DFT results

WCr2Al (#225) by DFT (r2SCAN) → average Bader volume of W 20.0 Å3, average Bader volume of Cr 12.7 Å3, average Bader volume of Al 9.2 Å3
CoSn4 (#152) by DFT (r2SCAN) → average Bader volume of Co 15.0 Å3, average Bader volume of Sn 24.0 Å3